P42/nmc HfO2 containing 6.25 cation% Y, compensating O vacancies on 1.56% and further uncompensated O vacancies on 1.56% of the O sites, σ = 0, single SQS configuration, Hf30Y2O62 | r2SCAN (remark: not checked against measurements; the tetragonal cell is distorted, and is tetragonal only on average) | mean optical permittivity 4.80
thermally activated (plasma-free) ALD of NiSi on NiSi(111) exposing both Ni and Si, exposures in the order Ni(PF3)4, SiCl4, H2, doses: 10 Pa for 2 s then 100 Pa for 10 s then 100 Pa for 10 s, with 5 s purges | a mean-field microkinetic model on r2SCAN+rVV10//rev-vdW-DF2 (worse than guessing on published processes) (remark: this model missed its lab check; no growth of NiSi; that may be false, as this functional puts deposition too far uphill) | net Ni growth per cycle (400 °C) 0.00 atoms/nm² | net Si growth per cycle (400 °C) 0.00 atoms/nm²
bare monoclinic HfO2(-111), band of the antisymmetric C-H stretch of CH3 bonded to N (the lower in wavenumber of 2 such; one mode per cell) at the reacting site after the step SiMe3(NMe2) → SiMe3* + NMe2*, 1.3 nm² cell | PBEsol (remark: such values missed their lab check in r2SCAN+rVV10; the product may have lower forms) | harmonic wavenumber 2933 cm-1
N on O's site in amorphous In2O3, at an O site originally bonded to In at 2.09 Å, In at 2.14 Å, In at 2.17 Å | HISS (remark: a learned potential made the glass; not checked against measurements, and a related check on crystals missed; a single hole may be bound too weakly; one site in one model) | effective correlation energy U 0.28 eV
quartz (SiO2) in P3_221, no. 154, O_i–O_i complex, charge +1, spin 1/2, about C2 symmetry, nucleus: Si with 4 O at 1.60 to 1.62 Å, 3.59 Å from the atom with the most spin, mean of 2 alike | HSE06 (remark: the isotropic part lacks core polarization) | principal ²⁹Si hyperfine value (smallest in size) -0.32 MHz | principal ²⁹Si hyperfine value (middle in size) 0.56 MHz | principal ²⁹Si hyperfine value (largest in size) 0.61 MHz
Cu2O(100) with 5.6 bridging OH/nm² (model of native copper oxide), reaction Ru(EtCp)2 → C14H17Ru* + H* (by C-H scission, and then H2O leaves to the gas; Ru(EtCp)2 = bis(ethylcyclopentadienyl)ruthenium) at a full inhibitor layer of aniline (bound by aniline + OH* → C6H6N* + H2O; 4.2 per nm²), less one molecule per cell,, 10 Pa gas pressure, 1.43 nm² cell | transition-state theory on r2SCAN+rVV10 (remark: not checked against measurements; an unconfirmed saddle; with estimated vibrations) | log10 of the net rate per site in s⁻¹, ignoring competing reactions (150 °C) -13.6 | log10 of the net rate per site in s⁻¹, ignoring competing reactions (250 °C) -10.4 | log10 of the net rate per site in s⁻¹, ignoring competing reactions (350 °C) -8.3
W on the Sc sublattice at the Σ5 (310)[001] symmetric tilt GB of Cu3Au-type Al3Sc, Sc-site substitution at the site of greatest compression, GB area per solute 1.06 nm² | r2SCAN (remark: not checked against measurements) | segregation energy from a substitutional site in bulk Al3Sc (negative if bound) -0.21 eV
gaseous Nb2I10, from the crystal with space group P-1, 1 formula unit per primitive cell | r2SCAN on an unrelaxed geometry taken from a crystal | energy of the S = 1 state relative to the S = 0 state 117 kJ/mol | energy of the S = 2 state relative to the S = 0 state 240 kJ/mol | energy of the S = 3 state relative to the S = 0 state 397 kJ/mol
H/Si(100)-(2×1) (1 ML, one H per dimer atom), N atom (in C6H19AlN3; bonded to H, 2 C and Al) of reacted Al(NMe2)3 (turned into C6H19AlN3 (with H from the slab, on Si)), adsorbed at a surface density of 0.85 × 10¹⁴ per cm² | r2SCAN ΔSCF on r2SCAN+rVV10 geometries (remark: not checked against measurements; other products may be lower) | core-level N 1s binding-energy shift (relative to N bonded to 2 C and Al in gaseous Al(NMe2)3) 2.11 eV | initial-state part of the N 1s shift (relative to N bonded to 2 C and Al in gaseous Al(NMe2)3) 3.17 eV | final-state (screening) part of the N 1s shift (relative to N bonded to 2 C and Al in gaseous Al(NMe2)3) -1.06 eV
bare (010) β-Ga2O3, surface Ga atom (bonded to 3 O, and to O of the adsorbate; 0.1 Å below the adsorbate-free surface's top heavy atom) beside the adsorbed product of the step MoO2Cl2 → MoO2Cl* + Cl*, adsorbed at a surface density of 0.73 × 10¹⁴ per cm² | r2SCAN on r2SCAN+rVV10 geometries (remark: the surface is metastable, as it has a lower form; the product may have lower forms) | Bader charge of Ga (ground state) 1.88 e | Bader charge of Ga (with the core hole, counting its charge) 2.29 e
the aqueous cleavage of the Si-O bond of SiH2(OSiH3)-OSiH3 (a cluster model of hydrogen silsesquioxane) by HF with H3O⁺, 3 further explicit waters, etchant at 1 mol/L, its parts already together, associative path | ωB97M-V/SMD//B3LYP-D4 (remark: this method missed its lab check; the change with temperature is unreliable) | Gibbs energy barrier at 80 °C (largest rise from the reactants or any minimum reached first) 76.7 kJ/mol | log10 of the Eyring rate per bond in s⁻¹ (80 °C, 1 mol/L of preassociated etchant) 1.5
zinc-blende AlAs in F-43m, no. 216, point defect Ru_Al | r2SCAN | distance from the Ru atom to its nearest neighbour, As (charge +1) 2.40 Å | displacement of the Ru atom from the lattice site (charge +1) 0.06 Å | distance from the Ru atom to its nearest neighbour, As (charge 0) 2.41 Å | displacement of the Ru atom from the lattice site (charge 0) 0.06 Å
MoF on O/Mo(110) at an O precoverage of 6.2 atoms/nm², 1.12 nm² surface supercell | RPBE//rev-vdW-DF2 (remark: the same calculation in rev-vdW-DF2 missed its lab check on clean surfaces) | formation energy (against Mo(s), HF(g) and H2(g)) 0.55 eV | change in adsorption energy from the clean surface (positive if weaker) 0.89 eV
wurtzite GaN, point defect Mn_Ga, spin magnetic moments of 2 and 3 μB in charge states +2 and +1, respectively | HSE06 | transition level above valence band (+2/+1) 0.46 eV | transition level below conduction band (+2/+1) 2.76 eV
In-Ga-Zn oxide (amorphous, 3:2:1 metal atomic ratio), In atom (bonded to 5 O at 2.04 to 2.23 Å), pristine structure from quench run 2 | HSE06 on r2SCAN geometries (remark: such values missed their lab check, which had only other elements; a learned potential made the glass) | quadrupole coupling C_Q of ¹¹⁵In -204 MHz
amorphous Ga-Zn oxide (Ga:Zn = 1:1), Ga atom (neighbours O at 1.83 and 1.89 Å; H at 1.56 Å; nearest metal Zn at 2.54 Å; 1.56 Å from the defect) with the most spin in its sphere at an O vacancy holding one H (charge 0; as H on metal; the missing O was bonded to 1 Ga and 2 Zn; nearest metals Ga at 1.6 Å, Zn at 1.7 Å, Zn at 2.3 Å, Ga at 3.2 Å and Ga at 3.4 Å) | LAK on r2SCAN geometries (remark: a learned potential made the glass; this form is never the stable one in HSE06) | net s spin on the atom (in its PAW sphere) 0.039 electrons | net p spin on the atom (in its PAW sphere) 0.114 electrons | net d spin on the atom (in its PAW sphere) 0.013 electrons
gaseous B(OiPr)2, name: diisopropoxoboron | r2SCAN-D4//ωB97X-D3(BJ) (remark: not checked against measurements) | vertical ionization energy 7.59 eV | adiabatic ionization energy 5.61 eV | vertical electron affinity -0.01 eV | adiabatic electron affinity 0.31 eV | anion vertical detachment energy 0.68 eV
the gas-phase dissociative electron attachment e⁻ + B(SiH3)Cl2 → BCl2⁻ + SiH3 | r2SCAN-D4//ωB97X-D3(BJ) (remark: not checked against measurements) | thermochemical threshold energy at 0 K 2.26 eV
amorphous InGaZnO4, metal atom (of those within 4 Å) whose 1s level changes most at an O vacancy (charge +2) | LAK on r2SCAN geometries (remark: such values missed their lab check, which had only other elements; a learned potential made the glass; some sites include a lasting rearrangement of the glass) | size of the quadrupole coupling C_Q of ¹¹⁵In (mean over 21 sites where that is In) 259 MHz | size of the quadrupole coupling C_Q of ¹¹⁵In (lowest of 21 sites where that is In) 139 MHz | size of the quadrupole coupling C_Q of ¹¹⁵In (highest of 21 sites where that is In) 389 MHz | scatter (1σ) of the size of the quadrupole coupling C_Q of ¹¹⁵In (over 21 sites where that is In) 83 MHz | size of the quadrupole coupling C_Q of ¹¹⁵In (mean over the 8 sites where it's bonded to 4 O) 300 MHz | size of the quadrupole coupling C_Q of ¹¹⁵In (mean over the 13 sites where it's bonded to 5 O) 233 MHz
Hf-O bond scission by aqueous OH⁻ in Hf(OH)3-OSi(OH)3 (a model cluster for Hf silicate), 1 M etchant, +3 explicit H2O, hydrolytic cleavage | B3LYP-D4/C-PCM (remark: this method missed its lab check; the metal has fewer neighbors than in many solids, so may react far more easily than its film; the metal may hold too few waters; ωB97M-V's barriers on metals are below measured ones; forms with a further bridge, which can be much lower, were left out) | Gibbs energy rise at 25 °C (between the two points that set ωB97M-V's barrier) 45.4 kJ/mol
In-Ga-Zn oxide (amorphous, 3:1:2 metal atomic ratio), O atom (bonded to 1 In, 2 Ga and 1 Zn at 1.82 to 2.26 Å), pristine structure from quench run 2 | LAK on r2SCAN geometries (remark: such values missed their lab check; a learned potential made the glass) | quadrupole coupling C_Q of ¹⁷O -2.91 MHz
orthorhombic TiSi2 in Fddd, no. 70, vacancy-mediated Pd diffusion, substituting for Si, as a complex with a vacant Si site, axes ordered a < b < c | RPBE on r2SCAN geometries (remark: not checked against measurements; an upper bound; activation energies built on it missed their lab check) | migration barrier (within the (001) plane) 1.08 eV | upper bound on the migration barrier (in all three dimensions) 1.11 eV | top of the highest hop in which the guest moves (above the lowest guest-vacancy pair) 0.93 eV
bare C54-TiSi2(001) surface relative to amorphous SiO2 (OH density 4.1 nm⁻²), initial uptake of Mo(CO)6 with no inhibitor, under 10 Pa of precursor | transition-state theory on optB88-vdW//r2SCAN+rVV10 (no better than guessing on published processes) (remark: r2SCAN+rVV10 missed its lab check on sticking probabilities; first steps on ideal surfaces, not a film's selectivity; one patch of a glass that a learned potential made; the slab has a lower form; this approach missed its lab check on selectivity; uptake on TiSi2(001) may be too high) | log10 of the uptake rate on TiSi2(001) over that on SiO2 (150 °C) 7.1 | log10 of the uptake rate on TiSi2(001) over that on SiO2 (250 °C) 6.6 | log10 of the uptake rate on TiSi2(001) over that on SiO2 (350 °C) 6.2
PtSi in Pnma, (110) surface, outer planes as cut: Si/Pt/Pt/Si at depths of 0.0/0.5/0.6/1.1 Å, axes: 5.7 × 3.6 × 6.0 Å | RPBE//rev-vdW-DF2 (remark: not checked against measurements) | work function 4.78 eV; vs observed: PtSi (Pnma): work function 5.4 eV (approximate mid-value of reported values)